{"compound": "gaseous BMe(NH2)", "system": "name: amido(methyl)boron", "method": "ωB97M-V//ωB97X-D3(BJ)", "B 2p share of the orbital emptied by vertical ionization [%]": 53, "B 2s share of the orbital emptied by vertical ionization [%]": 19, "H 1s share of the orbital emptied by vertical ionization [%]": 13, "share of the orbital emptied by vertical ionization that lies outside the free atoms' occupied shells [%]": 8, "root-mean-square radius of the orbital emptied by vertical ionization [Å]": 1.5}